Relaxed structures from a DFT study of interstitial H near the interface of amorphous SiO2 on β-Ga2O3(010)

They can include metastable forms and reference structures, such as a clean host or a free molecule. Learned potentials proposed many of the starting structures, and made any amorphous part.

A periodic cell (Ga64HO176Si40, charge -1), relaxed in HSE06:
281
Lattice="12.2476 0 0 -2.7362 11.2917 0 0 0 24.9266" pbc="T T T"
O 9.901 2.669 0.402
O 8.741 5.104 0.397
Ga 9.811 6.68 0.535
O 7.623 10.5 0.522
Ga 6.722 5.081 0.57
Ga 4.078 0.884 0.678
Ga 0.373 4.41 0.691
O 6.097 1.354 0.816
O 5.292 4.09 0.812
O 4.604 7.069 0.773
O 8.428 8.066 0.804
O 3.998 9.639 0.805
O 1.113 6.139 0.896
O 0.49 8.819 1
Ga 5.59 10.393 0.989
Ga 0.572 0.073 1.088
O 2.216 0.785 1.101
Ga 2.856 6.489 1.211
O -1.035 4.344 2.109
O -1.538 6.939 2.119
Ga 0.404 7.48 2.23
Ga 2.908 9.601 2.225
O -2.263 9.886 2.211
O 1.353 3.728 2.288
Ga 4.469 3.881 2.35
O 6.879 5.913 2.311
O 1.797 11.02 2.344
O -0.006 1.28 2.408
Ga 7.058 1.554 2.403
O 7.788 3.253 2.4
Ga 9.661 3.419 2.39
Ga 5.617 7.234 2.42
O 6.333 8.957 2.371
O 8.349 0.229 2.494
Ga 1.874 1.982 2.509
O 3.779 2.196 2.546
O 3.404 5.362 2.531
O 2.429 7.793 2.514
Ga 8.272 9.098 2.49
Ga 0.207 4.405 3.541
Ga 9.851 6.588 3.735
Ga -1.088 9.98 3.71
Ga 11.196 0.925 3.836
O 9.965 2.28 3.845
Ga 7.215 4.622 3.806
O 9.175 4.86 3.833
O 0.87 6.127 3.845
O 0.036 8.556 3.807
O 3.957 9.703 3.841
O 2.282 0.421 3.917
Ga 4.281 0.735 3.888
O 6.119 1.33 3.943
O 8.588 7.922 3.88
Ga 5.781 10.252 3.936
O 7.805 10.465 3.886
O 5.421 4.028 3.952
Ga 2.895 6.398 4.025
O 4.739 7.055 3.998
H 1.606 2.804 4.285
O -0.614 4.015 5.168
Ga 9.728 3.49 5.335
O -1.455 6.729 5.315
Ga 0.366 7.383 5.338
O -2.056 9.725 5.312
O -0.07 1.071 5.388
Ga 7.137 1.476 5.449
Ga 1.789 1.649 5.413
O 7.748 3.22 5.399
O 7.008 5.742 5.404
O 2.357 7.657 5.439
O 6.355 8.88 5.419
Ga 8.352 9.136 5.395
Ga 2.983 9.421 5.358
O 1.741 10.762 5.404
O 8.341 0.093 5.467
O 3.806 1.986 5.47
Ga 4.399 3.76 5.465
O 3.147 5.122 5.457
Ga 5.79 7.098 5.488
Ga 0.347 4.235 6.732
O 9.988 2.238 6.809
O 9.252 4.743 6.829
Ga 9.783 6.523 6.842
O 2.292 0.35 6.927
Ga 4.285 0.63 6.92
Ga 11.186 0.871 6.9
O 1.544 2.865 6.889
Ga 7.229 4.498 6.879
O 0.901 5.996 6.893
O 8.584 7.909 6.85
O 0.111 8.475 6.918
O 3.955 9.568 6.927
Ga -1.066 9.868 6.86
Ga 5.806 10.14 6.918
O 7.83 10.41 6.922
O 6.104 1.207 6.951
O 5.378 3.934 7.02
Ga 2.91 6.274 6.986
O 4.775 6.864 7.001
Ga 1.777 1.675 8.327
O 7.754 3.092 8.35
Ga 9.762 3.358 8.31
O -0.655 3.97 8.269
O 8.309 0.038 8.442
O -0.021 0.976 8.417
O 7.108 5.678 8.414
O -1.498 6.643 8.409
Ga 0.351 7.229 8.431
O 2.339 7.587 8.438
O 6.324 8.813 8.426
Ga 8.333 9.083 8.356
O -2.059 9.629 8.402
Ga 7.065 1.379 8.493
O 3.757 1.991 8.507
O 3.146 5.081 8.488
Ga 5.825 6.999 8.529
Ga 2.942 9.352 8.455
O 1.731 10.74 8.492
Ga 4.439 3.778 8.635
O 10.107 2.101 9.827
O 1.431 2.748 9.843
Ga 0.28 4.167 9.816
O 9.338 4.564 9.766
O 8.515 7.798 9.774
Ga 7.374 4.358 9.887
O 0.886 5.886 9.937
Ga 9.712 6.39 9.903
Ga 5.782 10.119 9.868
O 7.81 10.349 9.904
O 2.272 0.174 9.993
Ga 4.201 0.698 9.965
Ga 11.261 0.733 9.962
O 6.025 1.202 10.016
Ga 2.887 6.286 9.983
O 4.786 6.873 10.02
O -0.062 8.215 10.033
O 3.924 9.595 9.988
Ga -1.078 9.693 9.954
O 5.527 4.111 10.1
O 7.871 3.089 11.237
Ga 1.762 1.613 11.282
Ga 9.74 3.186 11.297
O 2.377 7.533 11.342
Ga 8.119 8.753 11.306
O 3.602 1.847 11.429
O -0.637 3.809 11.419
O 3.484 5.045 11.354
Ga 5.308 5.728 11.377
O 7.242 5.707 11.41
O 9.904 9.569 11.402
O 8.15 0.112 11.495
O 6.294 9.147 11.514
O 0.06 0.802 11.619
Ga 6.992 1.552 11.562
Ga 0.58 7.134 11.649
Ga 3.055 9.189 11.592
O 9.854 6.167 11.709
O 1.602 10.341 11.851
Ga 3.445 3.493 12.189
Si 8.419 6.243 12.487
Si -2.255 10.746 12.51
O 1.644 3.133 12.564
Si 5.55 10.164 12.579
O -0.066 8.46 12.736
Si 0.301 4.109 12.773
O 0.601 5.655 12.772
O 8.132 7.772 12.837
O 9.829 2.303 12.891
O -0.716 11.036 12.898
O 5.92 1.541 12.991
O 4.149 9.546 12.988
Si 0.527 9.906 13.005
O 5.088 6.236 13.14
O 4.595 3.73 13.731
O 9.027 10.422 13.718
O 8.51 5.307 13.795
O 6.426 10.647 13.82
O -0.384 3.451 14.075
Si 5.744 2.535 14.197
Si 10.529 2.551 14.301
Si 4.543 5.366 14.334
O 1.033 9.953 14.541
O 7.092 3.283 14.564
Si 7.775 10.865 14.663
O 2.999 5.51 14.822
O 10.791 1.115 15.027
Si 8.298 4.261 14.994
O 9.6 3.395 15.309
O 5.109 1.8 15.457
O 5.518 5.404 15.588
O 1.285 7.464 15.615
Si 1.231 9.079 15.88
O 7.661 9.912 15.943
Si 2.325 6.299 16.084
O 7.936 4.98 16.385
O 7.021 7.389 16.393
O 2.639 9.523 16.53
O 5.161 9.223 16.593
Si 6.624 5.865 16.667
O 3.586 7.08 16.751
Si 6.726 8.911 16.792
Si 4.659 1.978 16.983
O 0.112 9.434 16.989
O 3.145 1.431 17.06
O 1.628 5.242 17.12
Si 3.798 8.629 17.192
O 4.716 3.536 17.423
O 5.622 1.157 17.984
O 6.109 5.576 18.176
O 0.825 1.818 18.282
O 10.557 2.082 18.401
O 6.982 9.039 18.36
O 8.794 10.902 18.424
Si 2.349 1.35 18.463
O 8.016 1.963 18.572
Si -0.034 9.636 18.591
Si 5.284 4.307 18.745
Si 1.096 5.437 18.665
O -0.511 5.357 18.774
O 3.698 8.604 18.809
Si 11.759 1.142 18.903
O 1.612 6.923 18.981
O -1.188 8.623 19.042
O -0.457 11.132 18.973
Si 6.547 1.714 19.195
Si 9.312 2.616 19.272
Si 7.852 9.936 19.343
O 9.438 4.214 19.384
O 1.319 9.404 19.439
O 3.119 2.301 19.501
O 6.105 3.221 19.616
Si 2.356 8.185 19.628
O 4.104 4.772 19.732
O 1.618 4.396 19.795
Si 10.573 5.241 19.901
O 9.783 6.624 20.058
Si 10.106 8.176 20.248
Si 2.998 3.711 20.299
O 8.719 8.961 20.259
O 6.913 10.81 20.315
O 6.455 0.693 20.425
O 11.712 1.054 20.533
O 9.342 2.066 20.793
O 2.655 7.817 21.149
Si 10.225 0.773 21.199
O -0.984 4.906 21.337
O -1.437 8.494 21.652
O 4.224 0.885 21.808
Si 5.743 0.363 21.851
O 3.216 3.357 21.852
O 3.241 10.092 22.174
Si 2.902 8.563 22.558
O 10.119 0.443 22.725
Si 3.383 1.944 22.739
O -0.405 2.765 22.709
O 1.854 1.361 22.807
Si 11.107 4.211 22.788
O 9.497 3.923 22.944
O 6.512 1.229 22.966
O 4.152 7.726 23.202
Si -1.851 8.644 23.193
O 8.866 9.252 23.381
O 1.603 8.395 23.499
Si 0.715 2.083 23.67
O 10.374 7.211 23.877
O -0.801 9.65 23.873
O 6.384 6.22 24.069
O 4.007 2.144 24.18
O -0.79 4.892 24.199
Si 5.336 7.41 24.227
O 6.271 8.775 24.285
Ga 10.195 0.944 24.435
Si 7.012 1.573 24.417
O 7.501 3.142 24.38
Si 9.013 3.732 24.446
O -0.146 0.912 24.515
Si 0.723 9.41 24.468
O 1.533 10.764 24.464
Si 7.839 9.089 24.589
O 8.322 0.629 24.734
O 1.297 3.171 24.659

A periodic cell (Ga128HO352Si80, charge +1), relaxed in HSE06:
561
Lattice="9.5114 11.2917 0 -14.9839 11.2917 0 0 0 24.9266" pbc="T T T"
O 1.217 3.126 0.113
O -1.519 14.397 0.126
O -3.502 5.142 0.35
O -6.222 16.444 0.349
O -2.316 2.745 0.447
O -5.036 14.04 0.445
Ga -5.535 5.097 0.523
Ga -2.486 6.745 0.475
O -4.637 10.508 0.524
O 7.611 10.514 0.529
Ga -8.248 16.391 0.508
Ga -5.197 18.044 0.473
Ga 0.202 4.545 0.569
Ga -2.51 15.84 0.575
Ga -10.87 12.213 0.68
Ga 1.368 12.214 0.669
O -7.645 7.044 0.786
O 4.596 7.044 0.776
O -3.849 8.081 0.777
O -8.242 9.631 0.806
O 4.005 9.618 0.805
O -8.871 12.677 0.842
O 3.371 12.65 0.828
O -9.746 15.505 0.764
O 2.501 15.474 0.784
O -6.572 19.381 0.778
O 1.112 6.102 0.903
O -1.604 17.396 0.89
O 0.495 8.803 0.958
Ga -6.664 10.406 0.993
Ga 5.584 10.399 0.981
Ga -2.156 11.229 1.013
Ga -14.393 11.262 1.028
O -0.518 11.961 1.025
O -2.217 20.087 0.98
O -12.754 11.988 1.051
Ga 2.879 6.414 1.177
Ga 0.154 17.706 1.217
O -4.235 18.12 2.048
O -1.513 6.811 2.051
O -0.728 4.135 2.172
Ga 0.377 7.472 2.171
Ga -9.332 9.552 2.223
Ga 2.918 9.568 2.221
O -2.233 9.797 2.191
O -3.44 15.433 2.177
Ga -2.317 18.749 2.209
O -4.978 21.12 2.197
O 0.032 1.22 2.349
O -5.329 5.898 2.275
O -2.729 12.475 2.32
Ga -10.525 15.143 2.289
Ga 1.712 15.125 2.31
O -8.053 17.197 2.263
Ga -2.515 3.408 2.388
Ga -6.583 7.222 2.396
Ga 5.665 7.214 2.386
O -5.907 8.945 2.368
O 6.337 8.936 2.371
O -10.444 10.969 2.365
O 1.784 10.953 2.366
Ga -7.883 12.846 2.421
Ga 4.345 12.834 2.41
O -11.195 13.443 2.399
O 1.044 13.416 2.373
O -7.127 14.528 2.384
O 5.088 14.518 2.387
Ga -5.21 14.703 2.389
O 3.17 5.168 2.499
O -9.808 7.726 2.5
O 2.422 7.729 2.475
Ga -3.978 9.088 2.487
O -6.625 11.498 2.519
O 5.608 11.487 2.51
Ga -13.073 13.081 2.514
Ga -0.848 13.06 2.478
O 0.425 16.437 2.512
Ga -6.714 20.381 2.485
Ga 0.238 4.294 3.739
O -3.012 4.823 3.729
Ga -2.382 6.566 3.701
Ga -1.077 9.929 3.706
Ga -2.443 15.604 3.744
Ga -7.7 15.892 3.734
O -5.72 16.131 3.73
Ga -5.085 17.876 3.7
Ga -3.819 21.232 3.707
Ga -1.017 0.897 3.793
O -2.227 2.266 3.826
Ga -5.022 4.58 3.752
O 0.036 8.477 3.776
O 3.957 9.613 3.84
O -8.286 9.653 3.84
Ga -3.744 12.185 3.791
O -4.947 13.564 3.832
O -1.861 17.358 3.841
O -2.701 19.803 3.783
O 1.554 3.013 3.905
O 0.907 6.022 3.891
Ga 2.865 6.43 3.924
O -7.516 6.942 3.926
O 4.731 6.908 3.926
O -3.639 7.893 3.853
Ga -6.461 10.21 3.941
Ga 5.777 10.213 3.936
O -4.416 10.441 3.871
O 7.821 10.447 3.868
O -12.697 11.699 3.912
O -0.457 11.684 3.897
Ga -10.657 11.954 3.903
Ga 1.564 11.969 3.892
O 3.377 12.593 3.933
O -1.201 14.262 3.854
O -9.527 15.307 3.856
O 2.673 15.281 3.892
O -6.363 19.192 3.852
O -8.855 12.629 3.951
Ga 0.142 17.626 4.009
O -0.72 4.042 5.29
H 2.412 4.397 5.332
O -5.233 5.699 5.342
O -1.465 6.707 5.294
Ga 0.353 7.322 5.344
O -2.037 9.697 5.297
O -2.778 12.374 5.349
O -3.418 15.346 5.287
O -7.958 16.993 5.336
O -4.184 18.03 5.296
Ga -2.359 18.649 5.349
O -4.785 21.02 5.299
O -0.054 1.097 5.354
Ga -2.55 3.432 5.356
O 3.182 4.978 5.412
Ga -6.466 7.051 5.438
Ga 5.802 7.054 5.429
O -9.889 7.628 5.412
O 2.394 7.584 5.423
O -5.893 8.836 5.375
O 6.351 8.834 5.37
Ga -3.886 9.104 5.384
Ga -9.258 9.384 5.362
Ga 2.984 9.39 5.369
O -10.498 10.736 5.414
O 1.736 10.725 5.407
Ga 4.389 12.734 5.448
Ga -13.204 12.955 5.375
Ga -0.951 12.994 5.355
O -11.196 13.259 5.389
O 1.03 13.266 5.385
O -7.21 14.487 5.354
O 5.013 14.477 5.351
Ga -5.242 14.735 5.357
Ga -10.389 14.915 5.404
Ga 1.658 15.036 5.423
Ga -6.62 20.399 5.382
O -6.627 11.348 5.46
O 5.584 11.343 5.456
Ga -7.81 12.733 5.455
O 0.421 16.402 5.454
O -2.282 2.191 6.816
O 1.556 2.905 6.812
Ga 0.266 4.22 6.823
O -3.028 4.714 6.813
Ga -2.482 6.489 6.825
O -3.663 7.886 6.833
O -4.999 13.49 6.815
O -1.19 14.16 6.836
Ga -2.4 15.532 6.805
O -5.736 16.023 6.808
Ga -5.188 17.799 6.826
O -6.395 19.182 6.829
Ga -1.056 0.846 6.869
Ga -5.031 4.482 6.861
O 0.931 5.956 6.865
O 4.77 6.804 6.931
O 0.124 8.443 6.893
O 3.954 9.521 6.926
O -8.287 9.553 6.92
Ga -1.047 9.856 6.85
Ga -6.432 10.108 6.92
Ga 5.804 10.112 6.917
O -4.401 10.387 6.879
O 7.831 10.389 6.875
O -0.441 11.634 6.898
O -12.688 11.652 6.893
Ga -10.697 11.884 6.946
Ga 1.525 11.899 6.931
Ga -3.778 12.139 6.867
O -8.888 12.502 6.931
O 3.343 12.474 6.935
Ga -7.711 15.787 6.865
O -1.831 17.288 6.889
O -2.613 19.769 6.902
Ga -3.794 21.158 6.854
Ga 2.9 6.339 7.035
O -7.461 6.848 6.963
O -9.568 15.215 6.986
O 2.637 15.195 6.976
Ga 0.186 17.553 6.982
Ga -2.525 3.306 8.328
O -0.693 3.933 8.328
Ga -3.905 9.072 8.345
Ga -13.189 12.976 8.297
Ga -0.956 12.962 8.3
O -7.225 14.368 8.324
O 4.997 14.357 8.325
Ga -5.221 14.609 8.328
O -3.399 15.242 8.309
Ga -6.65 20.358 8.343
O -0.01 0.993 8.375
O -5.148 5.665 8.381
O -1.494 6.607 8.38
Ga 0.336 7.226 8.444
O -9.898 7.577 8.419
O 2.328 7.594 8.431
O -5.917 8.805 8.397
O 6.317 8.793 8.385
O -2.043 9.608 8.382
O -6.679 11.321 8.421
O 5.55 11.31 8.421
O -2.748 12.26 8.385
O -7.876 16.97 8.376
O -4.225 17.925 8.39
Ga -2.377 18.522 8.431
O -4.796 20.923 8.382
O 3.159 5.08 8.45
Ga -6.42 6.991 8.504
Ga 5.816 6.982 8.493
Ga -9.291 9.336 8.457
Ga 2.947 9.359 8.47
O -10.511 10.72 8.495
O 1.719 10.72 8.491
Ga 4.302 12.649 8.49
Ga -7.926 12.659 8.491
O -11.221 13.271 8.464
O 1.018 13.263 8.474
O 0.412 16.358 8.469
Ga -10.538 15.056 8.609
Ga 1.704 15.053 8.611
O -2.932 4.547 9.749
O -5.653 15.849 9.745
O -2.158 2.073 9.828
O 1.442 2.754 9.809
O -3.724 7.788 9.757
O 7.808 10.347 9.842
O -4.877 13.378 9.831
O -1.305 14.033 9.817
Ga -2.451 15.457 9.847
O -6.464 19.082 9.756
Ga 0.275 4.159 9.853
Ga -4.884 4.348 9.879
O 0.896 5.874 9.903
Ga -2.54 6.368 9.884
Ga -6.449 10.129 9.864
Ga 5.792 10.125 9.864
O -4.429 10.345 9.857
Ga -3.71 12.017 9.94
Ga 8.535 12.016 9.928
Ga -7.603 15.644 9.874
O -1.841 17.176 9.924
Ga -5.266 17.67 9.886
Ga -3.819 20.983 9.942
Ga 2.883 6.259 9.995
O -7.458 6.865 9.994
O 4.777 6.856 9.983
O -0.083 8.198 10.03
O -8.303 9.591 9.977
O 3.938 9.58 9.987
Ga -1.086 9.691 9.953
O -12.713 11.467 9.962
O -0.469 11.46 9.978
Ga -10.779 11.945 10.005
Ga 1.454 11.965 9.986
O -8.965 12.487 10.011
O 3.275 12.471 10.013
Ga 0.157 17.565 9.977
O -2.799 19.508 10.014
O -9.448 15.401 10.056
O 2.787 15.391 10.069
O -7.111 14.371 11.216
O 5.126 14.361 11.218
Ga -2.521 3.159 11.305
O 3.496 5.02 11.328
O -9.866 7.543 11.319
O 2.369 7.533 11.324
Ga -4.118 8.731 11.304
Ga -13.222 12.909 11.261
Ga -0.978 12.913 11.274
Ga -5.244 14.463 11.307
O 0.756 16.332 11.339
Ga -6.854 20.02 11.303
O -0.651 3.795 11.427
Ga -6.938 5.732 11.367
O -5.006 5.695 11.388
O -2.352 9.573 11.39
O -11.387 13.148 11.41
O 0.859 13.149 11.414
O -3.38 15.1 11.428
Ga -9.67 17.016 11.357
O -7.74 16.991 11.385
O -5.091 20.867 11.381
O -5.931 9.161 11.504
O 6.317 9.156 11.497
O -6.828 11.407 11.484
O 5.411 11.398 11.485
O 0.056 0.805 11.581
Ga -9.177 9.193 11.581
Ga 3.063 9.184 11.593
O -2.68 12.096 11.596
Ga -7.995 12.841 11.564
Ga 4.241 12.831 11.566
Ga -2.148 18.436 11.645
O -2.391 6.153 11.687
Ga 0.573 7.149 11.659
O -5.129 17.452 11.689
O -10.635 10.372 11.796
O 1.609 10.352 11.819
Ga -11.539 14.78 12.209
Ga 0.711 14.789 12.199
O 1.635 3.135 12.545
Si -3.824 6.222 12.473
Si -2.259 10.754 12.499
O -1.097 14.435 12.548
Si -6.561 17.518 12.475
Si -4.995 22.048 12.488
Si -6.683 10.171 12.576
Si 5.564 10.162 12.575
O 0.597 5.654 12.745
O -0.067 8.486 12.721
O -2.791 19.786 12.697
Si 0.293 4.108 12.778
O -4.112 7.749 12.827
O -12.961 11.061 12.849
Si -2.438 15.41 12.78
O -2.136 16.956 12.758
O -6.851 19.045 12.83
O -2.424 2.299 12.902
O -0.715 11.055 12.866
O -5.157 13.597 12.902
O 4.165 9.534 12.978
O -8.088 9.553 12.973
Si -11.711 9.941 12.969
Si 0.531 9.932 12.988
O -9.076 12.848 12.984
O 3.169 12.842 12.99
O 5.084 6.241 13.111
O -7.155 6.251 13.121
O -3.216 10.427 13.708
O -10.388 15.036 13.733
O 1.863 15.041 13.728
O -5.947 21.725 13.702
O -3.73 5.276 13.77
O 6.441 10.647 13.811
O -5.81 10.655 13.816
O -6.469 16.573 13.772
O -0.388 3.46 14.081
O -3.122 14.758 14.081
Si -9.243 13.832 14.202
Si 3 13.835 14.2
Si -1.721 2.554 14.311
Si -4.452 13.85 14.311
Si -10.435 16.682 14.325
Si 1.814 16.685 14.327
O -11.204 9.986 14.501
O 1.041 9.979 14.518
O -7.896 14.576 14.573
O 4.349 14.574 14.576
Si -4.461 10.876 14.662
Si 7.789 10.872 14.659
O 3.003 5.537 14.805
O 0.268 16.83 14.804
O -1.442 1.119 15.026
Si -3.952 4.26 14.995
O -4.175 12.415 15.026
Si -6.686 15.553 14.996
O -2.652 3.393 15.319
O -5.386 14.688 15.318
O -9.886 13.099 15.457
O 2.35 13.104 15.453
O -6.718 5.449 15.577
O 1.287 7.49 15.597
O -9.452 16.742 15.572
O -1.45 18.79 15.586
Si -11.013 9.115 15.849
Si 1.235 9.107 15.862
O -4.569 9.931 15.947
O 7.68 9.927 15.943
Si 2.327 6.326 16.069
Si -0.412 17.625 16.062
O -4.306 5.007 16.371
O -5.203 7.42 16.43
O -7.044 16.294 16.373
O -7.937 18.709 16.428
O -7.084 9.244 16.549
O -9.605 9.56 16.496
O 2.645 9.551 16.506
O 5.166 9.239 16.558
Si -5.613 5.895 16.666
O -8.664 7.112 16.731
O 3.587 7.104 16.737
Si -8.349 17.185 16.666
Si -5.523 8.946 16.795
Si 6.729 8.943 16.795
O -12.132 9.476 16.958
O 0.117 9.47 16.97
Si -10.334 13.294 16.983
Si 1.905 13.297 16.979
O 1.636 5.264 17.105
O -11.855 12.772 17.063
O 0.385 12.771 17.062
O -1.105 16.568 17.101
Si -8.447 8.664 17.158
Si 3.803 8.656 17.166
O -10.26 14.854 17.416
O 1.982 14.854 17.416
O -9.386 12.467 17.995
O 2.856 12.466 17.986
O -6.13 5.596 18.172
O -8.87 16.89 18.172
O 0.821 1.871 18.299
O -1.917 13.159 18.308
O -1.703 2.117 18.378
O -5.315 9.127 18.365
O 6.943 9.122 18.365
O -4.439 13.417 18.388
O 8.799 10.949 18.468
O -3.456 10.952 18.472
Si -12.643 12.679 18.468
Si -0.397 12.678 18.471
O -6.988 13.292 18.537
O 5.26 13.277 18.528
Si 1.101 5.463 18.647
Si -12.282 9.673 18.561
Si -0.036 9.671 18.571
Si -1.632 16.763 18.645
O -0.508 5.376 18.745
Si -9.697 15.625 18.741
Si 2.553 15.623 18.739
O -3.241 16.679 18.749
O -8.548 8.647 18.778
O 3.697 8.637 18.785
Si -0.496 1.2 18.913
Si -3.237 12.493 18.921
O 1.606 6.952 18.964
O -1.196 8.658 19.018
O -12.713 11.164 18.96
O -0.461 11.163 18.966
O -1.122 18.248 18.969
O -3.924 19.948 19.017
Si -2.962 2.656 19.223
Si -8.446 13.034 19.187
Si 3.8 13.028 19.176
Si -5.696 13.958 19.233
O -2.836 4.259 19.326
O -5.566 15.561 19.34
O -10.931 9.441 19.413
O 1.312 9.432 19.427
Si -4.414 9.976 19.36
Si 7.843 9.974 19.359
O -11.872 13.615 19.525
O 0.378 13.616 19.522
Si -9.887 8.227 19.597
Si 2.356 8.216 19.6
O -8.884 14.539 19.62
O 3.368 14.533 19.612
O -10.877 16.09 19.73
O 1.377 16.09 19.732
O 1.619 4.434 19.795
O -1.113 15.728 19.786
Si -1.682 5.258 19.852
Si -4.406 16.556 19.865
O -2.423 6.653 20.096
O -5.14 17.952 20.126
Si -2.142 8.219 20.23
O -3.554 8.955 20.236
Si -4.863 19.52 20.238
O -6.281 20.247 20.236
Si 2.998 3.746 20.298
Si 0.264 15.039 20.294
O -5.327 10.84 20.367
O 6.929 10.838 20.366
O -8.521 12.022 20.431
O 3.724 12.013 20.417
O -0.558 1.159 20.549
O -3.299 12.447 20.557
O -5.685 13.413 20.759
O 6.565 13.408 20.751
O 2.664 7.846 21.124
O -9.579 7.868 21.123
Si -4.789 12.139 21.197
Si 7.466 12.139 21.192
O -1.005 4.848 21.283
O -3.72 16.137 21.288
O -1.445 8.608 21.631
O -4.17 19.934 21.635
Si 3.019 11.686 21.841
O -10.74 12.232 21.844
O 1.505 12.23 21.831
Si -9.223 11.693 21.856
O -11.769 14.697 21.866
O 0.477 14.698 21.861
O -9.003 10.132 22.192
O 3.234 10.122 22.171
Si -9.376 8.602 22.538
Si 2.873 8.595 22.53
Si -1.15 4.216 22.742
O -4.896 11.877 22.738
O 7.366 11.882 22.735
Si -3.872 15.511 22.749
O -0.259 2.874 22.839
Si -11.551 13.309 22.769
Si 0.696 13.308 22.759
O -2.991 14.163 22.849
O -2.73 3.837 22.945
O -5.455 15.137 22.946
O -8.439 12.543 22.984
O 3.809 12.527 22.969
O -13.073 12.745 22.974
O -0.824 12.743 22.968
O -8.161 7.744 23.237
O 4.096 7.748 23.229
Si -1.873 8.733 23.164
Si -4.607 20.033 23.168
O 1.545 8.443 23.441
O -10.71 8.452 23.438
O -3.415 9.316 23.368
O -6.149 20.621 23.369
Si 0.763 2.124 23.844
O -1.889 7.295 23.841
Si -1.97 13.404 23.848
O -4.64 18.583 23.819
O -0.842 9.729 23.905
O -3.582 21.013 23.939
O -5.878 6.257 24.044
O -8.602 17.561 24.039
O -0.856 5.02 24.116
O -3.579 16.313 24.124
Si -6.947 7.428 24.219
Si 5.308 7.434 24.214
O -10.916 13.511 24.209
O 1.335 13.508 24.197
O -6.012 8.799 24.28
O 6.239 8.807 24.29
Si -3.241 3.748 24.447
Si 0.709 9.454 24.444
Si -7.965 12.899 24.436
Si 4.275 12.884 24.424
O -7.48 14.477 24.414
O 4.756 14.461 24.406
Si -5.959 15.047 24.45
O -0.149 0.907 24.531
Si -11.535 9.448 24.464
O -10.7 10.788 24.481
O 1.553 10.787 24.471
O -2.884 12.179 24.515
Ga -4.779 12.263 24.462
Ga 7.465 12.263 24.461
Si -4.444 9.111 24.565
Si -7.171 20.41 24.569
O -6.642 11.984 24.793
O 5.602 11.971 24.78
